We ran DFT-PBEsol on the Au_Cu defect in NiCuAl3 (space group P-3m1) (substitution level 1/6) and found that its DOS near EF (about ±0.4 eV) is 0.207 states/eV per atom.

When the V_W^{0} defect in WMo3N4 (space group P-3m1) (32 atoms/cell) is calculated with DFT-PBE, the DOS near EF (about ±0.4 eV) is 0.397 states/eV per atom.

We ran rSCAN on InAlPSb (space group R3m) and found that its DOS near EF (about ±0.4 eV) is 0.387 states/eV per atom.

We ran DFT-r2SCAN on orthorhombic RuB2 and found that its DOS near EF (about ±0.4 eV) is 0.229 states/eV per atom.

When Al substituting for Sn (next to 3 S and 3 Se) in Sn2S2SeTe (space group P3m1) (1 in 8) is calculated with PBEsol+D3(BJ), the DOS near EF (about ±0.4 eV) is 0.280 states/eV per atom.

When the V_O^{0} defect in HfWO4 (space group P4/mmm) (24 atoms/cell) is calculated with DFT-PBE, the DOS near EF (about ±0.4 eV) is 0.377 states/eV per atom.

When Nb2CN (space group P3m1) is calculated with DFT-r2SCAN, the DOS near EF (about ±0.4 eV) is 0.384 states/eV per atom.

When a neutral As-on-Ga antisite in GaAlNAs (space group P3m1) (36-atom cell) is calculated with r2SCAN+D3(BJ), the DOS near EF (about ±0.4 eV) is 0.070 states/eV per atom.

We ran PW91 on the Au_Mg defect (14-fold site) in Li4Mg3Cd (space group R-3m) (x_Au = 8.33%) and found that its DOS near EF (about ±0.4 eV) is 0.356 states/eV per atom.

When Na4CaCS (space group P-6m2) is calculated with DFT-PBEsol, the DOS near EF (about ±0.4 eV) is 0.141 states/eV per atom.

We ran DFT-r2SCAN on TaNbAl6 (space group C2/m) and found that its DOS near EF (about ±0.4 eV) is 0.136 states/eV per atom.

We ran DFT-PBE on InBAs2 (space group P-4m2) and found that its DOS near EF (about ±0.4 eV) is 0.095 states/eV per atom.

When a neutral P vacancy in LiLaSnP2 (space group Pmmm) (30-atom cell) is calculated with AM05, the DOS near EF (about ±0.4 eV) is 0.355 states/eV per atom.

When the Al_Si defect in TaSi3Ge4 (space group P-43m) (x_Al = 8.33%) is calculated with DFT-PBE (remark: doubtful), the DOS near EF (about ±0.4 eV) is 0.313 states/eV per atom.

We ran DFT-PBE on a neutral S vacancy in a sheet of TaS2 (36-atom cell) and found that its DOS near EF (about ±0.4 eV) is 0.317 states/eV per atom.

We ran DFT-r2SCAN on Sn4SiGe5 (space group Imm2) and found that its DOS near EF (about ±0.4 eV) is 0.074 states/eV per atom.